{"formula": "the gas-phase ion-pair formation e⁻ + GeCl3Br → GeCl2Br⁺ + Cl⁻ + e⁻", "xc": "r2SCAN-D4//ωB97X-D3(BJ)", "remark": "not checked against measurements", "thermodynamic energy threshold E_thr at 0 K [eV]": 8.52}